Computed values

Na2PdC2 [P-3m1], gallium on the carbon site (Ga_{C}), (0001) biaxial strain ε_∥ = -2% (ordered-cell indexing), 1 of 12 sublattice sites
functional: DFT-PBE
calculated energy gap between occupied and unoccupied states: 0.000 eV

GeSi4 [R3m], neutral silicon vacancy (V_{Si}) (site 4 of 8), periodic cell with 40 atoms
functional: RPBE
calculated energy gap between occupied and unoccupied states: 0.000 eV

BiSbTe3 [R3m]
functional: DFT (LDA)
calculated energy gap between occupied and unoccupied states: 0.064 eV

In6NP5 [P2], neutral indium on the phosphorus site (In_{P}) (site 3 of 3), periodic cell with 24 atoms
functional: DFT-r2SCAN
calculated energy gap between occupied and unoccupied states: 0.000 eV

EuY2Se4 [I-42d]
functional: DFT-PBE
calculated energy gap between occupied and unoccupied states: 0.192 eV

Ge3Si3N8 [R-3m], neutral silicon vacancy (V_{Si}) (4-fold site), periodic cell with 28 atoms
functional: DFT-PBE
calculated energy gap between occupied and unoccupied states: 0.000 eV

ZnHgSSe [Pmm2]
functional: DFT-PBEsol
calculated energy gap between occupied and unoccupied states: 0.066 eV

SnGe15 [P3m1]
functional: GFN1-xTB (tight binding)
calculated energy gap between occupied and unoccupied states: 0.000 eV